{"compound": "Sc₂O₃ (scandium sesquioxide)", "space_group": "R3̄c, #167", "experiment": "Sc2O3 (Ia-3): band gap 5.7 eV", "method": "B3LYP", "calculated Eg [eV]": 6.2}
{"compound": "TaWO₄", "space_group": "Cmmm, #65", "system": "(010) surface plane, 7.1 Å film", "method": "DFT-PBE", "surface energy γ [J/m2]": 1.1}
{"compound": "CsTlClI", "space_group": "P4mm", "system": "(110) surface, 13.7 Å film", "method": "DFT (LDA)", "remark": "doubtful: it includes the strain energy of another functional's geometry", "surface energy γ [J/m2]": 0.1}
{"compound": "Pb4Hf2Sb2O13", "space_group": "Imm2", "method": "DFT-PBEsol", "formation energy [eV per atom]": -2.1}
{"compound": "TiVO₄", "space_group": "Cmmm, #65", "method": "DFT-PBE", "unit cell dimension a [Å]": 6.517, "b-axis length [Å]": 6.576, "c lattice constant [Å]": 2.903, "ρ [g/cm³]": 4.346, "⟨dNN⟩ [Å]": 1.935, "closest atom–atom distance [Å]": 1.926}
{"compound": "rutile WO2", "space_group": "P42/mnm", "system": "(001) surface, 8.0 Å film", "experiment": "WO2 (P21/c): work function 4.95 eV", "method": "DFT-PBEsol", "vacuum work function [eV]": 3.6}
{"compound": "Cs2SnI6", "space_group": "Fm-3m", "system": "(111) surface, 13.9 Å film", "experiment": "Cs2SnI6 (Fm-3m): ionisation energy 5.92 eV (approximate value, X-ray photoelectron spectroscopy)", "method": "HSE06@PBE", "ionization potential (IP) [eV]": 6.4}
{"compound": "Ta₂TeS₃", "system": "two-dimensional (2D) nanosheet", "method": "DFT-HSE06", "calculated Eg [eV]": 0.0}
{"compound": "ScNi2", "space_group": "Fd-3m", "method": "DFT-r2SCAN", "average DOS within approximately ±0.4 eV of the Fermi level [states/eV per atom]": 0.766}
{"compound": "3C-carborundum", "experiment": "formation enthalpy -65.3 kJ/mol (β, cubic, 298 K)", "method": "PET-MAD-S 1.6+D3(BJ) (machine-learned potential)", "formation energy [eV per atom]": -0.4}
{"compound": "Ga₃AlP₂As₂", "space_group": "Cm, #8", "system": "(010) surface plane, 6.0 Å film", "method": "DFT-PBE", "electron affinity (EA) [eV]": 4.9}
{"compound": "Sr₃Fe₂O₅", "space_group": "Immm, #71", "system": "(010) surface plane, 3.8 Å film", "method": "DFT-r2SCAN", "ionization potential (IP) [eV]": 2.5}
{"compound": "Zr₃NbN₄", "space_group": "I4/mmm, #139", "method": "DFT-r2SCAN", "unit cell dimension a [Å]": 4.533, "c lattice constant [Å]": 18.27}
{"compound": "B₆N₃AsP₂", "space_group": "P31m, #157", "method": "PET-OMat-S (machine-learned potential)", "shear modulus (VRH average) [GPa]": 146.5, "modulus of elasticity (Hill average) [GPa]": 353.2, "frequency of the highest optical mode at Γ in the computed cell [1/cm]": 949.0, "ΔE_mix vs. P3m1 B₂NP and P3m1 B₂NAs [meV atom⁻¹]": 0.037}
{"compound": "BiTaO₄ (bismuth orthotantalate)", "space_group": "I4₁/amd, #141", "method": "DFT-PBE", "remark": "doubtful: it includes the strain energy of another functional's geometry", "formation energy [eV per atom]": -2.1}
{"compound": "GaVC2", "space_group": "P63mc", "method": "DFT-PBEsol", "mean atomic volume [Å^3/atom]": 12}